Simulation summary

A nanosheet of MoSTe (+3% biaxial strain in its plane) was studied in Stillinger-Weber (force field), where its lowest zone-center optical phonon frequency (negative if imaginary) equals 156.9 1/cm.
Au2InGaO4 (C2/m) (-3% uniaxial strain along [001], other dimensions held) was studied in PBEsol, where its density of states within about 0.2 eV of the Fermi energy equals 0.114 states/eV per atom, its total energy per atom referenced to zero strain equals 8.586 meV atom⁻¹ and its σ_uniaxial (tensile > 0) equals -6.731 GPa.
LiBiO3 (R-3c) was studied in PBE0@PBE, where its calculated smallest direct gap equals 2.526 eV. Experimentally, LiBiO3 (Pccn) has an optical gap of 1.7 eV (diffuse reflectance).
Within MACE-MPA-0 (machine-learned potential), NaNbO2 (P3m1) (remark: doubtful: it relaxed to a cell whose proportions differ from the given one's by over 8%; without LO-TO splitting) is found to have a highest phonon wavenumber at q = 0 (without LO–TO splitting) of 524 1/cm.
MnFePtNi (Pmmm) was studied in PBE, where its length of lattice vector a equals 3.659 Å, its b equals 3.776 Å, its c lattice constant equals 3.794 Å, its crystallographic density Dx equals 11.55 g/cm^3, its mean NN distance equals 2.629 Å and its shortest Fe–X distance (X in the first shell) equals 2.629 Å.
Within vdW-DF, cadmium metasilicate (C2/m) (remark: doubtful) is found to have a directionally averaged hole effective mass (harmonic mean) of 2.282 m0.
Within LDA, HfZrCN (Pm) (+2% uniaxial strain along [010]) is found to have a calculated bandgap of 0.00 eV.
Within PBEsol, SnSi3 (R3m) (+0.75% biaxial strain in the (0001) plane) is found to have an atomic volume of 23.6 Å³/atom.
Within PBE, Cd5Mg3Te8 (Cm) is found to have a formation energy of -0.61 eV per atom.
PtAu (Fd-3m) was studied in RPBE, where its atomic volume equals 17.2 Å³/atom.
Ti2NiZn (P4/mmm) was studied in PBE, where its atomic volume equals 14.6 Å³/atom.
Hf3ZrMo8 (R3m) was studied in PBEsol (remark: without LO-TO splitting), where its highest phonon wavenumber at q = 0 (without LO–TO splitting) equals 341 1/cm.
BaCuZrO4 (I4mm) (at 8 GPa) was studied in PBE+U (remark: doubtful), where its density of states within about 0.2 eV of the Fermi energy equals 0.091 states/eV per atom.
Within MACE-MPA-0+D3(BJ) (machine-learned potential), Ga5AlAs6 (Cm) (remark: without LO-TO splitting) is found to have a highest phonon wavenumber at q = 0 (without LO–TO splitting) of 343 1/cm.
Within PBE, lead zirconate titanate 50/50 (P4/mmm) (at 3 GPa) (remark: doubtful) is found to have a me* of 0.74 m0.
Within PBEsol, a nanosheet of HfZrTiSe6 is found to have a VBM depth below vacuum of 5.30 eV.